Calculated properties

We ran r²SCAN on Ba₃Ni(CN)₃ in P6₃/m and found that its barium 5d density of states at the Fermi energy per eV per barium atom is 0.40, its nickel 3d density of states at the Fermi energy per eV per nickel atom is 0.20, its carbon 2p density of states at the Fermi energy per eV per carbon atom is 0.096 and its nitrogen 2p density of states at the Fermi energy per eV per nitrogen atom is 0.035.

We ran r²SCAN on Y₂ScNi₂ in C2/m and found that its calculated band-gap energy is 0.00 eV.

We ran r2SCAN+rVV10 on Mg2TeSe in R3m and found that its electron effective mass m* is 0.23 mₑ.

We ran r2SCAN+U shifted to the HSE06 gap on KTl2MoF6 in Fm-3m and found that its direct-transition absorption coefficient α(589 nm) is 0.00 per μm and its ideal solar cell efficiency for a 0.5 μm thick absorber with direct absorption only is 2.3 %.

When MgSO3·6H2O in R3 is calculated with r2SCAN+rVV10, the S quadrupolar coupling constant CQ (absolute value) is 36.0 MHz and the frequency of the uppermost S NQR line is 18.0 MHz.

When Tl2AgMnBr6 in R-3 is calculated with r2SCAN+U+rVV10, the μ_Ag is -0.18 μB, the μ_Mn is 4.27 μB and the μ_Br is -0.05 μB.

We ran r²SCAN on recoil-free γ-ray resonance absorption by ruthenium-99 in Ru₅PtGa₆ in Immm and found that its average Mössbauer isomer shift (IS) referenced to ruthenium metal is -0.63 mm/s.

We ran r²SCAN on Ti2AlC in R3m and found that its Re εr at 633 nm wavelength is 5.6 and its imaginary permittivity ε″ at 633 nm is 16.

We ran r2SCAN+rVV10 on C₉H₈N₂S in P4₃ and found that its distance to the convex hull is 196 meV atom⁻¹, its cohesive energy is 5.05 eV/atom and its crystal density is 1.48 g cm⁻³.

We ran r²SCAN on recoil-free γ-ray resonance absorption by ruthenium-99 in YNiRuSi₂ in I4̄m2 and found that its isomeric shift of ruthenium referred to Ru metal is -0.23 mm/s, its Mössbauer quadrupole coupling of ruthenium is -0.30 mm/s, its EFG tensor eigenvalue Vzz for Ru is -3.84 ×10²¹ V/m² and its EFG asymmetry parameter η at the Ru site is 0.00.

When Li3Fe2(AsO4)3 in P21/c is calculated with r2SCAN+U shifted to the HSE06 gap, the photon energy at which the direct absorption coefficient reaches 1 μm⁻¹ is 4.11 eV, the calculated offset of the absorption onset above the band gap is 0.09 eV, the photon energy at which the direct absorption coefficient reaches 10 μm⁻¹ is 4.31 eV, the direct-transition absorption coefficient α(589 nm) is 0.00 per μm and the ideal solar cell efficiency for a 0.5 μm thick absorber with direct absorption only is 0.0 %.

We ran r2SCAN+U+rVV10 on TlCaTiBr₆ in C2/c and found that its average net Bader charge per Tl atom is 0.73 e, its average net Bader charge per Ca atom is 1.56 e, its average net Bader charge per Ti atom is 1.82 e and its average net Bader charge per Br atom is -0.68 e.

When NaTl₃Fe₂Cl₈ in C2 is calculated with r2SCAN+U+rVV10 shifted to the HSE06 gap, the n (λ = 589 nm, E nearly ⊥ bc) is 1.89, the b-axis refractive index at 589 nm is 1.91 and the refractive index at 589 nm at 5° to the c axis is 1.95.

When NbRuPt in Cmcm is calculated with r²SCAN, the mean imaginary dielectric constant ε₂ due to interband transitions at wavelengths of 800 to 2500 nm is 51.

We ran r²SCAN on YAgSn₂ in P4/mmm and found that its NN Ag–Sn separation is 3.19 angstrom and its NN Y–Sn separation is 3.19 angstrom.

When RbAg2FeV2O8 in P-3 is calculated with r2SCAN+U, the number of electrons in occupied 4p states per Rb atom is 6.0, the mean energy of the filled rubidium 4p states measured from the valence band edge is -8.94 eV, the number of electrons in occupied 4d states per Ag atom is 9.9, the mean energy of the filled silver 4d states measured from the valence band edge is -1.43 eV, the number of electrons in occupied 3d states per Fe atom is 5.6 and the mean energy of the filled iron 3d states measured from the valence band edge is -6.13 eV.

We ran r2SCAN+U on manganese gallate (MnGa₂O₄) in I4̄ and found that its Weiss temperature is -14 K. In experiments on MnGa2O4 (spinel, Fd-3m), the Curie-Weiss temperature is -128 K (by extrapolation, magnetic susceptibility).

When Na2In in C2221 is calculated with r²SCAN, the ρ × λ (worst axis) is 383 ×10⁻¹⁶ Ω m².

We ran r²SCAN on Sc₈CS₄ in R3̄m and found that its interband ε2 at 3 eV is 6.0 and its interband ε2 at 5 eV is 6.0.

We ran r²SCAN on TiNbC in P3m1 and found that its wavelength of the dip in reflectivity is 430 nm and its R at the reflectance dip is 43 %.

We ran r²SCAN on Ba₃Mg₉Zn₂ in Immm and found that its heat of formation is -0.03 eV/atom.

We ran r²SCAN on Mn₂Te₃ in P2₁/m and found that its elastic tensor component C46 is 2.6 GPa.

When Sc₄Ru₂CuSn in R3̄m is calculated with r²SCAN, the Re εr at 633 nm wavelength is 3.6 and the imaginary permittivity ε″ at 633 nm is 13.

We ran r2SCAN+rVV10 on Ca₂Bi₃ in Immm and found that its shear modulus is 16.9 GPa, its Young's modulus is 44.7 GPa, its ν is 0.33, its crystal density is 7.38 g cm⁻³, its inverse volume compressibility is 42.2 GPa and its elastic anisotropy (universal index) is 2.7.